Calculated properties

Crystal & Case & Theory & Remark & Transition level above valence band of Si (+2/+1) [eV] \\
\hline
O vacancy with added H and OH near the interface of SiO2 on Si(001) (model 2) & 0.8 Å on the silicon side of interface no. 1 & DFT-r2SCAN & one site in one model; a metastable level in HSE06; a lower structure may be missing; the same calculation in HSE06 missed its lab check & 0.02 \\
oxygen vacancy (V_O) in the vicinity of the HfSiO$_4$/Si(001) interface & interface 1: HfSiO$_4$ on upper Si(001) face, distance into amorphous HfSiO$_4$: 0.8 Å, nearest neighbors of site: 2 Si & HISS & one site in one model; a metastable level in HSE06; a nearby site is lower; a lower state of another sort isn't counted; a lower structure may be missing; the same calculation in HSE06 missed its lab check & 0.05 \\